With r²SCAN+rVV10, we obtain for NO₂ on α-cristobalite SiO₂(101) with 4.9 single silanols per nm² (undissociated, 0.61 molecules/nm²) (remark: this method missed its lab check) an adsorption energy (negative if bound) of -0.27 eV.